Simulation summary

Q: What does r2SCAN meta-GGA give for the (0001) surface of Ag6Au7 (R-3m)?
A: The specific surface energy is 0.85 J m⁻².

Q: What does r2SCAN+rVV10 give for the La₄SiO₂(101̄1) surface (R3̄m)?
A: The specific surface energy is 0.80 J m⁻².

Task: estimate the r2SCAN meta-GGA result for the Ag₅Au₄Zn₂(1 0 2̄) surface (P1̄).
Answer: specific surface energy 0.97 J m⁻²

Task: estimate the r2SCAN meta-GGA result for the (203) surface of Ca4Ni3In16 (P4/mmm) (no spin).
Answer: specific surface energy 0.75 J m⁻²